Computed values

Formula & System & Theory & Remark & Result \\
\hline
isolated slab with 6 metal-atom layers built from bulk ferroelectric Pca21 ZrO$_2$ in the (111) orientation & polar axis c, with 1 × (OH⁻ added on the positive face and H⁺ added on the negative face), doped with 1 La for Zr and 1 interstitial H per 46 Å² cell, dopants in the outermost cation layer at the polarization's negative face & PBEsol on r²SCAN+rVV10 geometries & not checked against measurements & dopant formation energy with H$_2$O and hexagonal La$_2$O$_3$ as sources and monoclinic ZrO$_2$ as sink -1.644 eV per La \\
isolated slab with 6 metal-atom layers built from bulk ferroelectric Pca21 HfO$_2$ in the (010) orientation & polar axis c, 2×1 cell, bare, doped with 2 La for Hf and 1 O vacancy per 53 Å² cell, dopants in the outermost cation layer at the face with the higher vacuum level before doping & r²SCAN+rVV10 & not checked against measurements; includes a lasting rearrangement of the host & solution energy (hexagonal La$_2$O$_3$ consumed, monoclinic HfO$_2$ formed) -0.814 eV per La; vacuum-level step of the doped film minus that of the undoped film (each as the originally higher-level face minus the other) -2.37 eV \\